{"formula": "loss of one H atom from adsorbed HCOOH to the Mo(110) surface, leaving COOH* and H*, at a fluorine precoverage of 10.7 atoms per nm²", "case": "1.12 nm² cell", "xc": "harmonic transition-state theory on RPBE//rev-vdW-DF2", "remark": "the layer has a lower arrangement that the search missed; the barrier may be too high, as the path starts above the reactants' lowest state; the layer rearranges into a higher form than its reference, and a lower one may exist; any barrier to entering the layer is left out", "log10 of the probability of reaction per impinging gas molecule at 300 °C, provided the layer does not block it": -4.8}
{"formula": "reaction Ru(acac)3* → Ru(CH3C(O)CHC(CH2)O)(acac)2* + H* on Ru(0001) precovered with 1.3 acac per nm²", "case": "1.59 nm² cell, acac: acetylacetonate", "xc": "harmonic transition-state theory on optB88-vdW//rev-vdW-DF2", "remark": "the same calculation in rev-vdW-DF2 missed its lab check on clean surfaces' barriers; any barrier to entering the layer is left out; may be too fast, as any rise to the separated fragments isn't counted", "log10 of the probability of reaction per impinging gas molecule at 300 °C, provided the layer does not block it": 0.0}